First-principles data

Crystal  Space group  Theory  Formation energy [eV/atom]
ZrSn2S6  P-31m, No. 162  DFT (r2SCAN)  -0.85
SrGa  Pm-3m  DFT (r2SCAN)  -0.40
FeCo2P6  Pnnm, No. 58  DFT (r2SCAN)  -0.47
Sm2CoAlO6  P2_1/c, No. 14  r2SCAN+U  -3.13
CaTi2Al14Si6  Fd-3m  DFT-PBEsol  -0.14
Zr5Sn2C3  R-3m  r2SCAN+rVV10  -0.96
Tb5O4I3Cl4  R-3, No. 148  r2SCAN+rVV10  -3.04
SrTl2In2  I4/mmm, No. 139  DFT (r2SCAN)  -0.30
Rb2Lu2HfO6  Cm, No. 8  r2SCAN+rVV10  -3.23
Cs3AuCdH4  I4/mcm  r2SCAN+rVV10  -0.21
V2OsSi  F-43m, No. 216  DFT (r2SCAN)  -0.49
Li2TlSb  Fm-3m, No. 225  hybrid DFT (HSE06)  -0.47
LiOsAl2  P4/mmm, No. 123  DFT (r2SCAN)  -0.40
TlSnF3  R3m  r2SCAN+rVV10  -2.19
CsCd4As3  P-43m, No. 215  DFT (r2SCAN)  -0.16
LuHCl  R-3m, No. 166  r2SCAN+rVV10  -1.62
Ba3AsN  Pnma  DFT (r2SCAN)  -1.00
Cs2MgSnBr6  Fm-3m  DFT (r2SCAN)  -1.61
Ba3HfBi5  P6_3/mcm, No. 193  r2SCAN+rVV10  -0.82
GaAsP2O8  P1  DFT (r2SCAN)  -2.06
PdPb2  I4/mcm, No. 140  DFT (r2SCAN)  -0.22
LiIrBeAl  F-43m, No. 216  DFT (r2SCAN)  -0.55
Sm3NbO7  Amm2, No. 38  DFT (r2SCAN)  -3.57
Mg3SiO4F2 norbergite  -  DFT (r2SCAN)  -3.32
Cs3PSe4  Pnma  r2SCAN+rVV10  -1.10
BaGeP2S6  P21  DFT (r2SCAN)  -0.81
RbY(TeO3)2  Pnma, No. 62  DFT (r2SCAN)  -2.04
Pd2AsTe3Se3  R3, No. 146  DFT (LDA)  -0.26
BaHgS2  Pmc2_1, No. 26  r2SCAN+rVV10  -1.38
HgAsO3  P-31m, No. 162  vdW-DF3-opt2  -1.04
LiGeAsTe3  P3m1  r2SCAN+rVV10  -0.27
CeRuGa2  Cmcm, No. 63  DFT-PBE  -0.60